Computed values

Task: estimate the DFT (r2SCAN) result for Sc1 Zn3 (Pm$\bar{3}$m, cubic).
Answer: atomic volume 16.4 A^3/atom

Q: What does HSE06+D3 give for Mo2 S4 Se2 W1 (Cmcm, orthorhombic)?
A: The ΔH$_{f}$ is -0.88 eV per atom.

Task: estimate the DFT (r2SCAN) result for B4 S1 Sc4 Si1(0001) (P$\bar{6}$m2, hexagonal).
Answer: work function 5.28 eV

Q: What does DFT (r2SCAN) give for La1 N4 O2 P2 Sc1 (C2/c, monoclinic) (temperature: 300)?
A: The r2SCAN BTE lattice thermal conductivity along c at room temperature is 12.34 W m-1 K-1.

Task: estimate the DFT (r2SCAN) result for La4ThPo5 (I4/m).
Answer: bulk modulus 56 GPa

Q: What does DFT (r2SCAN) give for Co8 Fe4 Mn3 Zn1 (Pm$\bar{3}$m, cubic)?
A: The volumetric mass density is 8.34 g/cm³, the energy above the convex hull of competing phases is 48 meV per atom, the cohesive energy is 4.38 eV per atom and the DOS at the Fermi level is 0.72 per eV per atom.

Task: estimate the hybrid DFT (HSE06) result for Se5 Zn4 (C2, monoclinic).
Answer: theoretical E$_{gap}$ 1.99 eV

Task: estimate the DFT (r2SCAN) result for Al3 Ga2 O11 Pb1 Ta1(11$\bar{2}$0) (P6$_{3}$mc, hexagonal).
Answer: surface energy 1.42 J/m^2

Task: estimate the DFT (PBEsol) result for C2 Mo2 Nb1(1 3 0) (Cmcm, orthorhombic).
Answer: surface energy 2.22 J/m^2

Task: estimate the DFT (r2SCAN) result for Mg14 N9 O12 Ti7 (P$\bar{3}$m1, trigonal).
Answer: transparency bandwidth above the lowest plasmon energy 0.00 eV, spectral width of the hyperbolic region 0.34 eV, chroma 5, perceptual lightness L* 38, a* (+ red, − green) 2 and color coordinate b* -4

Q: What does DFT (r2SCAN) give for Si1 Te2 (P2$_{1}$/c, monoclinic)?
A: The volumetric mass density is 4.58 g/cm³, the energy above the convex hull of competing phases is 5 meV per atom and the cohesive energy is 3.17 eV per atom.
Measurements on Si1 Te2 (phase not stated) find a density of 4.39 g/cm³.

Task: estimate the r2SCAN+rVV10 result for BaInP2N5 (P212121).
Answer: shear modulus of elasticity 57 GPa and Young's modulus of elasticity 149 GPa

Task: estimate the DFT (r2SCAN) result for Ir2 Li1 Sn3 (P6$_{3}$/mmc, hexagonal).
Answer: ΔH$_{f}$ -0.30 eV per atom

Task: estimate the hybrid DFT (HSE06) result for Mg4 N4 Zr1 (P$\bar{1}$, triclinic).
Answer: theoretical E$_{gap}$ 2.41 eV

Task: estimate the r2SCAN+rVV10 result for Dy1 O1 Si3 (P2$_{1}$/m, monoclinic).
Answer: atomic volume 18.8 A^3/atom

Q: What does Ziman's formula (on r2SCAN's electron-phonon coupling, with PBEsol's spin-orbit correction) give for ordered W$_{0.5}$Mo$_{0.5}$B$_{2}$ (Pmmn, orthorhombic) (spin-orbit: if heavy)?
A: The phonon-limited TCR at room temperature (r2SCAN, including any SOC correction) is 0.477 % per K.

Task: estimate the DFT (r2SCAN) result for N2 O4 Sc1 Si2 Y1 (Pbca, orthorhombic).
Answer: net magnetization 0.00 μB per atom

Task: estimate the an independent-particle absorption spectrum (r2SCAN+rVV10, shifted to HSE06's gap) result for Li2 Mg1 S2 Se2 Si4 (P$\bar{3}$m1, trigonal).
Answer: theoretical energy of the absorption threshold above the fundamental gap 0.39 eV, birefringence at 589 nm 0.028 and refractive index at 589 nm 2.89

Q: What does hybrid DFT (HSE06) give for ordered In$_{0.5}$Ga$_{0.5}$S (P6$_{3}$mc, hexagonal)?
A: The theoretical minimum vertical gap between the valence and conduction bands is 1.95 eV.

Q: What does DFT (PBEsol) give for C3 Re1 W2(11$\bar{2}$0) (P$\bar{6}$2c, hexagonal)?
A: The surface energy is 3.73 J/m^2.

Q: What does DFT (r2SCAN) give for Ba2 O5 Sc2 (Pbam, orthorhombic)?
A: The ΔH$_{f}$ is -3.42 eV per atom.

Task: estimate the DFT (r2SCAN) result for Ni1 Pt4 S5 (P4$_{2}$/mmc, tetragonal).
Answer: bulk modulus 135 GPa

Q: What does DFT (r2SCAN) give for B2 Mo2 Ta5 W2(1 1 1) (Cmmm, orthorhombic)?
A: The surface energy is 3.10 J/m^2.

Q: What does DFT (r2SCAN) give for As3 Sc4 Se1 (Pm$\bar{3}$m, cubic)?
A: The atomic volume is 20.4 A^3/atom.

Task: estimate the DFT (r2SCAN) result for KBaSr2Bi4O12 (P1).
Answer: atomic volume 15.6 A^3/atom

Task: estimate the DFT (r2SCAN) result for La2 O8 S2 Ta3 (Pnnm, orthorhombic).
Answer: ε(0) 23.2

Task: estimate the DFT (r2SCAN) result for cadmoselite (CdSe).
Answer: ΔH$_{f}$ -0.77 eV per atom
In experiments on it, the formation enthalpy is -144.8 kJ/mol, or -0.7504 eV/atom.

Q: What does G0W0 with spin-orbit coupling give for Zr3SnO8 (P-4m2)?
A: The theoretical E$_{gap}$ is 5.75 eV.

Task: estimate the HSE06+D3 result for ZnGa2SiSb4 (Pmn21).
Answer: net magnetization 0.00 μB per atom

Task: estimate the DFT (r2SCAN) result for Cu3 Nb4 Sc1 Zr1 (P4/nmm, tetragonal).
Answer: volumetric mass density 7.58 g/cm³, energy above the convex hull of competing phases 52 meV per atom, cohesive energy 5.29 eV per atom and DOS at the Fermi level 0.83 per eV per atom

Task: estimate the DFT (r2SCAN) result for tetragonal YC$_{2}$.
Answer: bulk modulus 120 GPa

Q: What does r2SCAN+rVV10 give for Al2 As4 Mg1 Si1 (I$\bar{4}$, tetragonal)?
A: The volumetric mass density is 3.67 g/cm³, the energy above the convex hull of competing phases is 34 meV per atom and the cohesive energy is 3.77 eV per atom.